First-principles data

When a single Ir adatom on Ir(110)-(1×2), with missing rows is calculated with DFT (PBEsol) (remark: the same calculation in r2SCAN+rVV10 missed its lab check on metal adatoms), the adsorption energy from the free atom (negative if bound) is -7.578 eV.

When a homoepitaxial Cu adatom on Cu(100) is calculated with RPBE (remark: the same calculation in r2SCAN+rVV10 missed its lab check on metal adatoms), the adsorption energy from the free atom (negative if bound) is -2.490 eV.

We ran RPBE on a single Ru adatom on Ta(110) with Zn in a quarter of its top layer (remark: the same calculation in r2SCAN+rVV10 missed its lab check on metal adatoms; the added element's arrangement is assumed) and found that its adsorption energy from the free atom (negative if bound) is -6.115 eV.

When a single Ru adatom on two layers of pseudomorphic Rh on Ru(0001) is calculated with RPBE (remark: the same calculation in r2SCAN+rVV10 missed its lab check on metal adatoms; functionals disagree on its spin; the added element's arrangement is assumed), the adsorption energy from the free atom (negative if bound) is -4.318 eV.